With r²SCAN, we obtain for N on O's site in amorphous In-Ga oxide (In:Ga = 1:2) (at an O site originally bonded to Ga at 1.84 Å, In at 2.11 Å, In at 2.19 Å) (remark: a learned potential made the glass; not checked against measurements, and a related check on crystals missed; the RPA puts such levels lower in energy; one site in one model; includes a lasting rearrangement of the glass) an E_CBM - E(1+/1-) of 0.77 eV.